Computed values

[RPBE//rev-vdW-DF2] Ta(HN(CH3)2)(N(CH3)2)(NH) adsorbed on N-terminated ε-TaN(10-11) (remark: the same calculation in rev-vdW-DF2 missed its lab check): E_f (vs. Ta(s), CH4(g), NH3(g), H2(g)) = 2.50 eV
[HSE] O interstitial in amorphous InGaZnO4 (cooling rate 3 K/ps), at a site where it rests at charge 0 as a peroxide ion, with O bonded to Ga at 1.93 Å, Ga at 1.94 Å, and O bonded to In at 2.25 Å, Zn at 2.38 Å, Fermi level at the conduction band minimum, against ½O2 (remark: a learned potential made the glass; not checked against measurements, and a related check on crystals missed; a single hole may be bound too weakly; one site in one model): formation energy at charge -1 = 0.49 eV